Simulation summary

r2SCAN ΔSCF on r2SCAN+rVV10 geometries run on pristine NiSi(010) in the Pnma setting with b as the smallest lattice parameter, surface Ni atom (bonded to 4 Si, and to C of the adsorbate; 0.1 Å below the adsorbate-free surface's top heavy atom) beside intact adsorbed CF, surface coverage 0.89 nm⁻² (remark: its lab check passed, but had no case like this; the thin slab distorts; the surface is metastable, as it has a lower form; its calibration, in a metal, may not carry over; a bond of the surface opens) finished: core-level Ni 2p3/2 binding energy (from the Fermi level, calibrated to one measured line) = 853.06 eV
RPBE ΔSCF on r2SCAN+rVV10 geometries run on bare NiAl (110) substrate, surface Ni atom (bonded to 6 Al and 4 Ni, and to Br of the adsorbate; 0.1 Å below the adsorbate-free surface's top heavy atom; one of 4 alike) beside reacted Br2 (split into 2 × Br (on Al and Ni)), surface coverage 1.08 nm⁻² (remark: its lab check passed, but had no case like this; other products may be lower) finished: core-level Ni 2p3/2 binding energy (from the Fermi level, calibrated to one measured line) = 852.53 eV, core-level Ni 2p3/2 binding-energy shift (relative to the substrate's own line) = -0.34 eV